Calculated properties

r²SCAN+rVV10 predicts that a free-standing (110) film of 4 cation layers cut from α-PbO2-type (Pbcn) TiO2 (indexed on a 4.5 × 5.5 × 4.9 Å cell, with 2 HF taken up on each face per 35 Å² cell) (remark: not checked against measurements) has a surface energy per unit area (mean of both faces, relative to the crystal and free HF at 0 K) of -0.41 J/m^2 and a [E(slab + n HF) − E(bare slab) − n E(HF)]/n of -1.955 eV.

ωB97M-V//r²SCAN+rVV10 gives the reaction O-H* + ZnEt2 → O-ZnEt* + C2H6 (first ligand exchange) on amorphous HfO₂ with a surface OH concentration of 6.7 per nm² (1.19 nm² cell) (remark: r2SCAN+rVV10 missed its lab check on barriers; one patch of a glass that a learned potential made) a ΔE‡ (from the adsorbed state) of 0.83 eV, a transition-state energy relative to the separated reactants of -0.26 eV, an E_b,rev referenced to the adsorbed products of 1.96 eV and a max(E_j − E_i) over all states i and later states j of the reaction path, including the desorbed state of 0.83 eV.

RPBE+D4 predicts that Ti impurity at the coincidence-matched Cu(111)/bilayer-graphene heterointerface (one solute atom per 0.66 nm², matched at 12:13 surface cells, rotated by 16.1°, graphene strained by -1.5% and -1.5%) (remark: not checked against measurements; an idealized interface, with no sites tried inside the graphene; its dispersion energy is unsure; its electronic state is unsure) has a ΔE_seg for the most stable segregation site, bulk Cu substitutional reference (negative = attractive) of -0.19 eV.

rev-vdW-DF2 predicts that the reaction Mo((CH3)3CN)2Cl2* → Mo((CH3)3CN)2Cl* + Cl* on Mo(110) precovered with 9.1 NH per nm² (1.75 nm² cell) (remark: this method missed its lab check on clean surfaces' barriers; the layer has a lower arrangement that the search missed; the barrier may be far too high, as the path may not begin at the reactant's lowest pose; no saddle was found on the path) has a highest energy on the proposed pathway, relative to the vapour-phase reactant of -3.07 eV.

RPBE-D3//r²SCAN+rVV10 predicts that SF₆/Si₀.₅Ge₀.₅(100) with OH bonded to the dimer Si and H bonded to the dimer Ge, alternating from side to side along the row (coverage 0.82 per nm², intact) (remark: not checked against measurements; one random arrangement of the alloy; at best metastable, as a reacted form is lower in r2SCAN+rVV10) has an adsorption energy E_ads (negative = exothermic) of -0.18 eV.

PBE0-D3(BJ) on r²SCAN+rVV10 geometries gives the reaction Zn-O + HF → Zn-F + H-O of one molecule with one Zn-O bond in glassy ZnSnO₃ (at one 2.07 Å bond picked for a low transition state, with the attacked Zn bonded to 4 O, and the leaving O to 3 Zn and 1 Sn at angles of 97°, 111° and 125° to the bond) (remark: a learned potential made the glass) a calculated HOMO–LUMO gap at Γ of the initial molecule-free cell of 3.16 eV.

HSE06-D3(BJ)//r²SCAN+rVV10 predicts that the etch step *InF3 + *O + HF(g) + H2O(g) → *InF3-F + *O-H + H2O(g) (HF splitting its H-F bond over InF3 and O, with H2O as the proton's relay) on fluorinated bixbyite In₂O₃(111) (F: 10.1 nm⁻²) (at a site with one In that starts bonded to O at 2.09, O at 2.17, O at 2.29, F at 2.11, F at 2.16 and F at 2.24 Å, 1.78 nm² cell) (remark: not checked against measurements; the surface has many forms, and lower ones may exist) has a combined adsorption energy E_ads of both molecules in the pre-reaction complex (negative if favourable) of -1.90 eV.

HSE06 (relaxed in HSE06) gives the fluorine-on-oxygen substitutional defect in amorphous indium-gallium-zinc oxide (In:Ga:Zn molar ratio of 10:1:1) (at an O site originally bonded to In at 2.07 Å, In at 2.10 Å, In at 2.16 Å) (remark: a learned potential made the glass; not checked against measurements; one site in one model) a Fermi level, counted upwards from the conduction band minimum, at which the ion takes two electrons and parts into a neutral O vacancy and a distant ion (charge +1) of 0.95 eV.